{"compound": "a Si vacancy near the interface of Al2O3 on 4H-SiC(0001)", "system": "0.8 Å into the 4H-SiC from interface 1, the Si face, (0001), of 4H-SiC against Al2O3, at a site bonded to 3 C + 1 O", "method": "TASK", "remark": "one site in one model; the defect moves or rebonds away from this site; includes a wider rearrangement of the stack; not converged with the cell's size; a broken-symmetry spin state; the same calculation in HSE06 missed its lab check", "U_eff = E(q+1) + E(q−1) − 2E(q) at q = -2 [eV]": -0.92}
{"compound": "one H2 molecule on free-standing graphene with a trivacancy", "system": "in a dissociated chemisorbed configuration", "method": "HSE06-D3(BJ) on r2SCAN+rVV10 geometries", "remark": "bonds of the sheet break open; one such state, which may not be the lowest", "total magnetization [μB]": 2}
{"compound": "PbZrO3", "space_group": "Pbam", "system": "Ag in an interstitial position (Ag_i)", "method": "r2SCAN with HSE06 band edges", "remark": "a lower state may be missing; the carriers may be the host's own", "0–0 transition energy for hole capture starting from charge state -1 [eV]": 3.01, "structural relaxation energy after a defect of charge -1 captures a hole [eV]": 0.76, "mean energy of the phonons coupled to hole capture by a centre of charge -1 [meV]": 47, "Huang–Rhys factor (lower bound) for hole capture in the -1 charge state": 16.3, "classical hole capture barrier (q = -1) [eV]": 1.65, "emission linewidth at room temperature for hole capture by the -1 charge state [eV]": 0.53}
{"compound": "NbAl3", "space_group": "I4/mmm", "system": "bismuth impurity atoms dissolved, Δμ_i ≤ 0 and vacancy E_f ≥ 0 as the only bounds on the rich limits, no limits from other compounds", "method": "optB86b-vdW on r2SCAN geometries", "remark": "the same calculation in r2SCAN missed its lab check", "activation energy for Al-vacancy-mediated diffusion at equilibrium under Nb-rich conditions, referenced to the most stable site [eV]": 1.80, "equilibrium activation energy Q for diffusion via Al vacancies in the Al-rich limit, measured from its lowest-energy site [eV]": 2.36}
{"compound": "zinc blende GaSb", "space_group": "F-43m", "system": "vacancy–Si complex (VSb–SiSb), charge +2, atom: Si with 4 Ga at 2.39 to 2.46 Å, part of the defect", "method": "HSE06 ΔSCF on r2SCAN geometries", "remark": "such values missed their lab check; one k-point can split like atoms by about 0.3 eV; the frozen core may make Si's shifts 10 to 20% too large", "Si 2p binding energy minus that of silicon substituting for antimony in charge state -1 [eV]": 0.65}
{"compound": "O vacancy with added N near the amorphous SiO2/amorphous InGaZnO4 interface", "system": "within non-crystalline SiO2, 5.6 Å from interface no. 1", "method": "TASK", "remark": "one site in one model; the same calculation in HSE06 missed its lab check", "trap energy E_T − E_V for the +2/0 transition, with respect to the a-InGaZnO4 valence band [eV]": 0.30, "trap energy E_T − E_V for the 0/-1 transition, with respect to the a-InGaZnO4 valence band [eV]": 1.96}
{"compound": "dissociation of adsorbed CH3CH2CH into CH3CH2C* and H* on Al-terminated ZrAl3(110) (D0₂₃ structure)", "method": "harmonic transition-state theory on rev-vdW-DF2", "remark": "this method missed its lab check on barriers", "decadic logarithm of the forward rate coefficient in s⁻¹ at 200 °C": 2.7, "decadic logarithm of the forward rate coefficient in s⁻¹ at 300 °C": 4.5, "decadic logarithm of the forward rate coefficient in s⁻¹ at 400 °C": 5.9, "lg(k_rev/s⁻¹) at 300 °C, site-normalised, unit coverages": 8.0}
{"compound": "reaction Cl2* → 2 Cl* on Si-terminated C49-TiSi2(021) (axes a < c < b)", "method": "r2SCAN+rVV10//rev-vdW-DF2", "remark": "the same calculation in rev-vdW-DF2 missed its lab check; no saddle, as the path falls straight to the products; a reactant or product has no intact minimum", "barrier along the proposed path, relative to the gas-phase reactant [eV]": -0.23}
{"compound": "AlN(10-10) slab with a single H adsorbed on every top-layer N and a single NH2 on every top-layer Al", "system": "band of the Hf-N stretch of N bonded to two C and Hf (mixed with the rock of CH3 bonded to N; rock of CH3 bonded to C; one mode per cell) at the reacting site after the step N-H* + Hf(NEtMe)4 → N-Hf(NEtMe)3* + HNEtMe, slab model with a cell area of 0.9 nm²", "method": "r2SCAN+rVV10", "remark": "noisy force constants; the product may have lower forms", "axial component of the bond's Cartesian interatomic force constant [eV/Å²]": 12.6, "participation of the named motion in the band [%]": 21}
{"compound": "monoclinic ZrO2", "space_group": "P2_1/c", "system": "substitutional As on the O site (AsO), on O bonded to 3 Zr at 2.09 Å on average, magnetization 0 μB per cell at charge +7 and 1 μB per cell at charge +6", "method": "DFT (r2SCAN)", "remark": "it has rearranged away from the named sites; one charge is never the lowest (negative U); an unsure charge correction", "generalised configuration coordinate offset ΔQ between the +7 and +6 charge states [amu^½ Å]": 5.58, "maximum displacement of any atom between the q = +7 and q = +6 geometries [Å]": 0.59}
{"compound": "zinc-blende GaAs", "space_group": "F-43m", "system": "Zn on Ga's site next to a vacancy of As, in its lowest form at each charge", "method": "DFT (r2SCAN)", "(2+/0) transition level above the valence band [eV]": 0.05, "pressure coefficient of the (+2/0) charge transition level with respect to the valence band edge [meV/GPa]": -94, "pressure derivative of the (+2/0) level depth below the conduction-band minimum [meV/GPa]": 205}
{"compound": "amorphous In-Ga-O with In:Ga = 3:1", "system": "In atom (bonded to 6 O; 3.71 Å from the defect) at an O vacancy holding two H (charge +2; as one H on metal and a hydroxyl; the missing O was bonded to 2 In and 2 Ga; nearest metals Ga at 1.8 Å, In at 2.4 Å, Ga at 2.4 Å, In at 2.4 Å and Ga at 3.4 Å)", "method": "LAK on r2SCAN geometries", "remark": "such values missed their lab check, which had only other elements; a learned potential made the glass", "C_Q(¹¹⁵In) [MHz]": -280}
{"compound": "amorphous In-Zn-O with In:Zn = 1:2", "system": "Zn atom (bonded to 4 O; to 5 O without the defect; 2.20 Å from the defect) at interstitial H (charge -1; as a hydroxyl; nearest metals Zn at 2.2 Å, Zn at 2.2 Å, Zn at 2.6 Å, In at 2.7 Å and In at 2.9 Å)", "method": "LAK on r2SCAN geometries", "remark": "such values missed their lab check; a learned potential made the glass; it may ionize in a larger cell; metals trap two of the electrons, and in HSE06 such forms are almost never as stable as charge +1; the sign means little, as η is near 1", "⁶⁷Zn C_Q [MHz]": 21.0}
{"compound": "SiO2/Si0.75Ge0.25(001) strained to Si", "system": "Ge atom (bonded to 3 Si at 2.42 to 2.59 Å and 1 Ge at 2.43 Å; 3.6 Å from the defect's centre; 6.5 Å into the Si0.75Ge0.25 from the other interface) at a Si vacancy (charge -1; spin moment 1 μB; 8.9 Å into the Si0.75Ge0.25 from the interface) in a stack", "method": "PBEsol ΔSCF on HSE06 geometries", "remark": "atoms' shifts narrowly missed their lab check; one small model of the interface; the alloy is an ordered stand-in", "initial-state contribution to the Ge 2p core-level shift relative to the mean line position inside defect-free Si0.75Ge0.25 [eV]": -0.35, "contribution of final-state effects to the germanium 2p XPS peak shift from the mean position inside the Si0.75Ge0.25 without the defect [eV]": -0.10}
{"compound": "near-interface V_As in a pseudomorphic Al0.25Ga0.75As/GaAs(001) heterostructure", "system": "6.4 Å from interface 1 on the GaAs side, site with 4 Ga neighbors", "method": "DFT (r2SCAN)", "remark": "one site in one model; the same calculation in HSE06 missed its lab check", "thermodynamic charge transition level ε(+1/-1) referenced to the GaAs valence band maximum [eV]": 0.45}
{"compound": "MgO", "space_group": "Fm-3m", "system": "N on O's site next to Ti on Mg's site, charge -1, spin 1, about C2 symmetry, nucleus: Ti with 1 N at 2.08 Å and 5 O at 2.19 to 2.20 Å, part of the defect and with the most spin", "method": "hybrid DFT (HSE06)", "remark": "not checked against measurements", "nuclear quadrupole coupling constant C_Q of ⁴⁷Ti [MHz]": 34.4, "EFG asymmetry parameter η": 0.35}
{"compound": "monoclinic HfO2", "space_group": "P2_1/c", "system": "S–Ca complex (SO–CaHf), charge +4, at a 3-fold site of O, C1 symmetry, local vibrational mode: the highest of 3, mainly a stretch of O-S", "method": "HSE06 at r2SCAN's lattice", "remark": "its lab check passed, but had no case like this; the structure may be metastable in r2SCAN", "ω_harm [1/cm]": 973}
{"compound": "amorphous multicomponent oxide with In, Ga and Zn cations in a mole ratio of 1:3:6", "system": "O atom (bonded to 1 Ga and 2 Zn; 3.58 Å from the defect) at an O vacancy (charge +2; the missing O was bonded to 2 Ga and 1 Zn; nearest metals Ga at 1.6 Å, Ga at 2.0 Å, Zn at 2.4 Å, Ga at 3.3 Å and Zn at 3.3 Å)", "method": "HSE06 on r2SCAN geometries", "remark": "such values missed their lab check; a learned potential made the glass; includes a lasting rearrangement of the glass", "NQCC C_Q for ¹⁷O [MHz]": 3.90}
{"compound": "amorphous multicomponent oxide with In, Ga and Zn cations in a mole ratio of 1:2:1", "system": "Ga atom (bonded to 4 O; 3.30 Å from the defect) at an O vacancy holding two H (charge 0; as two H on metals; the missing O was bonded to 1 In, 1 Ga and 1 Zn; nearest metals Zn at 1.8 Å, Ga at 2.1 Å, In at 2.6 Å, Ga at 3.1 Å and Ga at 3.2 Å)", "method": "HSE06 on r2SCAN geometries", "remark": "such values missed their lab check; a learned potential made the glass", "⁷¹Ga quadrupole coupling constant (C_Q) [MHz]": 9.9}
{"compound": "amorphous multicomponent oxide with In, Ga and Zn cations in a mole ratio of 2:1:3", "system": "Ga atom (bonded to 4 O; 3.87 Å from the defect) at interstitial H (charge -1; as H on metal; nearest metals Zn at 1.9 Å, In at 1.9 Å, Zn at 2.1 Å, Zn at 2.2 Å and In at 3.4 Å)", "method": "HSE06 on r2SCAN geometries", "remark": "such values missed their lab check; a learned potential made the glass; usually not the lowest form at this charge; includes a lasting rearrangement of the glass", "⁷¹Ga quadrupole coupling constant (C_Q) [MHz]": 17.2}
{"compound": "Co(CH3N(CH3)CH2CHN(CH3)CH3) adsorbed on Co/Si-terminated CoSi2(110)", "method": "rev-vdW-DF2", "Bader net charge Q_ads [e]": -0.47, "ΔWF on adsorption, 1.21 nm² per adsorbate [eV]": -1.48, "highest harmonic vibrational frequency of the adsorbate [1/cm]": 3036}
{"compound": "amorphous In-Ga-O with In:Ga = 1:5", "system": "Ga atom (bonded to 5 O at 1.88 to 2.05 Å), quenched structure 4, no defects", "method": "r2SCAN with semicore states", "remark": "such values missed their lab check; a learned potential made the glass", "⁷¹Ga quadrupole coupling constant (C_Q) [MHz]": -20.0}
{"compound": "short-circuited TiN(111)/wz-Al0.67Sc0.33N(0001)/TiN(111) heterostructure with each electrode terminated by its Ti plane", "system": "8 cation planes thick, ordered alloy with zigzag chains of the rarer cation, rock-salt TiN strained to fit the film, single domain, with Al in place of the metal of the electrode's first plane at its top interface, polarized away from the top interface", "method": "LDA on r2SCAN+rVV10 geometries", "remark": "not checked against measurements; the electrode is strained by up to 5.6%; an interface reacted", "change of the top interface's conduction-band barrier relative to the unmodified interface [eV]": -0.20}
{"compound": "wurtzite AlN co-doped with Mg (25% of cation sites) and Ta (12.5% of cation sites)", "system": "(0001) film, -3% biaxial strain, one Al30Mg12Ta6N48 SQS, lowest-barrier unconstrained switching path found, 48 f.u.", "method": "DFT (r2SCAN)", "remark": "not checked against measurements", "energy barrier to polarisation reversal, ΔE_b [meV per formula unit]": 73.1}
{"compound": "zinc-blende GaP", "space_group": "F-43m", "system": "Ti on Ga's site, charge 0, spin 1/2, about D2 symmetry, nucleus: P with 3 Ga at 2.35 to 2.37 Å and 1 Ti at 2.42 Å, 2.42 Å from the atom with the most spin, mean of 4 alike", "method": "hybrid DFT (HSE06)", "net spin within the atom's Voronoi cell [electrons]": -0.004, "PAW-sphere s spin population of the atom [electrons]": -0.003, "p-orbital spin population in the atom's PAW sphere [electrons]": -0.017, "d-orbital spin population in the atom's PAW sphere [electrons]": 0.005}
{"compound": "gas-phase abstraction Rh(EtCp)(cod) + OH → Rh(cyclo[CH2CH2CHCHCH2CHCHCH])(EtCp) + H2O", "system": "cod: 1,5-cyclooctadiene", "method": "ωB97X-D3(BJ)", "Δ‡S at 298 K and 1 bar (doublet PES, referenced to separated reactants) [J/(mol K)]": -145.7, "zero-point vibrational energy contribution to the enthalpy of activation from separated reactants along the doublet path [kJ mol⁻¹]": -4.2}
{"compound": "β-Si3N4(0001) with surface densities of 6.0 nm⁻² for NH2 and 6.0 nm⁻² for NH", "system": "band of the wag of NH2 bonded to Hf and Si (mixed with the twist of NH2 bonded to Hf and Si; the highest in wavenumber of 3 such; one mode per cell) at the reacting site before the step N-H* + N-HfCl3* → (N)2HfCl2* + HCl (earlier: HfCl4 binds at N-H and loses Cl as HCl), slab model with a cell area of 1.5 nm²", "method": "r2SCAN+rVV10", "remark": "such values missed their lab check in r2SCAN+rVV10", "harmonic vibrational wavenumber ν̃ [1/cm]": 949}
{"compound": "interstitial hydrogen in amorphous indium magnesium oxide (In:Mg = 5:1)", "system": "realization no. 4 of the 145-atom cell, electron chemical potential at the CBM, atomic reference ½H2", "method": "HSE06 (relaxed in HSE06)", "remark": "a learned potential made the glass; not checked against measurements; includes a lasting rearrangement of the glass", "formation energy of the charge -1 defect at its most stable site as an OH group with two electrons trapped alongside [eV]": 0.35}
{"compound": "otherwise clean InAs(001)-β2(2×4) surface", "system": "reaction AsH3(g) + CH3* → AsH2* + CH4(g) (exchange with a surface group; the molecule's H atom bonds to the surface group's C atom, and the rest of the molecule stays on the surface) at a surface In atom at the trench's edge, adjacent As-H group, surface supercell of 2.96 nm²", "method": "r2SCAN+rVV10", "remark": "not checked against measurements", "E_a from the adsorbed state [eV]": 1.02, "apparent activation energy (TS relative to the separated reactants) [eV]": 0.42, "activation energy of the reverse reaction starting from the adsorbed products [eV]": 1.39, "energetic span δE, max(E_j − E_i) with state j after state i, desorption included [eV]": 1.02}
{"compound": "gaseous Ga(allyl)2", "system": "name: bis(allyl)gallium", "method": "binary-encounter-Bethe (BEB) theory on G0W0 levels//ωB97X-D3(BJ)", "remark": "not checked against measurements", "electron energy at the ionization cross section maximum [eV]": 70}
{"compound": "amorphous GeS2", "system": "one CO molecule, at one cell's bottleneck, in a ring of 8 Ge and 8 S atoms, centred 2.48 Å from the nearest atom of the undisturbed glass, closest contact O to S 2.95 Å", "method": "rev-vdW-DF2 on r2SCAN+rVV10 geometries", "remark": "not checked against measurements; a learned potential made the glass", "bottleneck energy of the easiest permeation path through the glass, relative to the permeant in vacuum [eV]": 0.47, "migration energy E_m (deepest site to the peak of the lowest-barrier path across the glass) [eV]": 0.72}
{"compound": "elementary reaction WCl6* → WCl5* + Cl* on Si-terminated WSi2(112) (tetragonal phase) at a preadsorbed Si coverage of 14.5 nm⁻²", "system": "periodic surface cell of 1.24 square nanometres", "method": "rev-vdW-DF2", "remark": "this method puts whole depositions too far uphill; the layer rearranges into a lower form than its reference; an adsorbed state may be short-lived; the surface itself rearranges; the search may have missed a lower arrangement of the layer", "ΔE_rxn (species adsorbed separately) [eV]": -1.64}